ωB97M-V without VV10//ωB97X-D3(BJ) predicts that gaseous SbFBr2 (name: dibromofluoroantimony) (remark: not checked against measurements) has an isotropic static electronic polarizability of 12.5 Å^3.
ωB97M-V without VV10//ωB97X-D3(BJ) predicts that gaseous InMe(dmae) (name: (2-dimethylaminoethoxo)(methyl)indium) (remark: not checked against measurements) has an isotropic static electronic polarizability of 18.1 Å^3.
ωB97M-V without VV10//ωB97X-D3(BJ) predicts that gaseous GeHF (name: fluorogermylene) (remark: not checked against measurements) has an isotropic static electronic polarizability of 4.96 Å^3.
ωB97M-V without VV10//ωB97X-D3(BJ) gives gaseous MoCl2Br3 (name: tribromodichloromolybdenum) (remark: not checked against measurements) an isotropic static electronic polarizability of 21.6 Å^3.
ωB97M-V without VV10//ωB97X-D3(BJ) gives gaseous AsCl2(NHtBu) (name: (tert-butylamino)dichloroarsine) (remark: not checked against measurements) an isotropic static electronic polarizability of 17.7 Å^3.
ωB97M-V without VV10//ωB97X-D3(BJ) predicts that gaseous GaMe2(NEt2) (name: (diethylamido)dimethylgallium) (remark: not checked against measurements) has an isotropic static electronic polarizability of 17.0 Å^3.
ωB97M-V without VV10//ωB97X-D3(BJ) gives gaseous HfCpCl (name: chloro(cyclopentadienyl)hafnium) (remark: not checked against measurements; a ground state's spin is unsure; spin-contaminated) an isotropic static electronic polarizability of 17.6 Å^3.
ωB97M-V without VV10//ωB97X-D3(BJ) gives gaseous AlMeI2 (name: diiodo(methyl)aluminium) (remark: not checked against measurements) an isotropic static electronic polarizability of 16.2 Å^3.
ωB97M-V without VV10//ωB97X-D3(BJ) predicts that gaseous HfCl3(OAc) (name: (acetato)trichlorohafnium) (remark: not checked against measurements) has an isotropic static electronic polarizability of 16.1 Å^3.
ωB97M-V without VV10//ωB97X-D3(BJ) gives gaseous NbCl5(OH2) (name: aquapentachloroniobium) (remark: not checked against measurements) an isotropic static electronic polarizability of 19.3 Å^3.
ωB97M-V without VV10//ωB97X-D3(BJ) gives gaseous Co(iPr-amd) (name: (N,N'-diisopropylacetamidinato)cobalt) (remark: not checked against measurements) an isotropic static electronic polarizability of 22.8 Å^3.
ωB97M-V without VV10//ωB97X-D3(BJ) predicts that gaseous Hf(NH2)(NMe2)2 (name: amidobis(dimethylamido)hafnium) (remark: not checked against measurements) has an isotropic static electronic polarizability of 20.2 Å^3.
ωB97M-V without VV10//ωB97X-D3(BJ) predicts that gaseous PtMe2(cod) (name: (1,5-cyclooctadiene)dimethylplatinum) (remark: not checked against measurements) has an isotropic static electronic polarizability of 22.8 Å^3.
ωB97M-V without VV10//ωB97X-D3(BJ) predicts that gaseous AlEt2Cl (name: chlorodiethylaluminium) (remark: not checked against measurements) has an isotropic static electronic polarizability of 13.4 Å^3.
ωB97M-V without VV10//ωB97X-D3(BJ) predicts that gaseous P(OMe)2 (name: dimethoxophosphorus) (remark: not checked against measurements) has an isotropic static electronic polarizability of 9.11 Å^3.
ωB97M-V without VV10//ωB97X-D3(BJ) gives gaseous Bi(NMe2)3 (name: tris(dimethylamido)bismuth) (remark: not checked against measurements) an isotropic static electronic polarizability of 22.6 Å^3.
ωB97M-V without VV10//ωB97X-D3(BJ) gives gaseous Ir(PF3)3 (name: tris(trifluorophosphine)iridium) (remark: not checked against measurements) an isotropic static electronic polarizability of 16.7 Å^3.
ωB97M-V without VV10//ωB97X-D3(BJ) gives gaseous IrF(CO)3 (name: tricarbonylfluoroiridium) (remark: not checked against measurements) an isotropic static electronic polarizability of 12.1 Å^3.
ωB97M-V without VV10//ωB97X-D3(BJ) predicts that gaseous GaH3(py) (name: trihydrido(pyridine)gallium) (remark: not checked against measurements) has an isotropic static electronic polarizability of 14.7 Å^3.
ωB97M-V without VV10//ωB97X-D3(BJ) gives gaseous Ta(NtBu)(NH2)2 (name: diamido(tert-butylimido)tantalum) (remark: not checked against measurements) an isotropic static electronic polarizability of 18.9 Å^3.
ωB97M-V without VV10//ωB97X-D3(BJ) predicts that gaseous SiF2(OSiMe3) (name: difluoro(trimethylsiloxo)silicon) (remark: not checked against measurements) has an isotropic static electronic polarizability of 13.5 Å^3.
ωB97M-V without VV10//ωB97X-D3(BJ) predicts that gaseous ScH(NHMe)2 (name: hydridobis(methylamido)scandium) (remark: not checked against measurements) has an isotropic static electronic polarizability of 12.8 Å^3.
ωB97M-V without VV10//ωB97X-D3(BJ) gives gaseous TaClBr2 (name: dibromochlorotantalum) (remark: not checked against measurements; a ground state's spin is unsure) an isotropic static electronic polarizability of 15.6 Å^3.